First-principles data

Crystal  Space group  Functional  Result
CuZnSi₄O₁₀  No. 130  r2SCAN+U  largest spin moment within a sphere 0.73 μB; best other order less best altermagnet -0.4 meV per magnetic atom
francium platinum oxide Fr₃PtO₄  No. 139  r2SCAN  largest spin moment within a sphere 0.84 μB